Computed values

## H2S on the Si(100)-(2×1):H surface, one H on every dimer atom, adsorbed as the whole molecule, 0.85 per square nanometre
r2SCAN+rVV10 results
deformation energy of the surface: 0.01 eV
deformation energy of the adsorbate: 0.00 eV
interaction energy of the deformed adsorbate and surface: -0.20 eV
nonlocal dispersion term of the adsorption energy: -0.13 eV
zero-point energy change on adsorption: 0.04 eV
highest harmonic wavenumber of the adsorbate: 2694 cm-1

## CF3COOH/α-Al2O3(0001) (clean surface), adsorbed as the whole molecule, 0.73 per square nanometre
r2SCAN+rVV10 results
remark: at best metastable, as a reacted form is lower in r2SCAN+rVV10; a bond of the surface opens
deformation energy of the surface: 2.02 eV
deformation energy of the adsorbate: 2.68 eV
interaction energy of the deformed adsorbate and surface: -6.16 eV
nonlocal dispersion term of the adsorption energy: -0.38 eV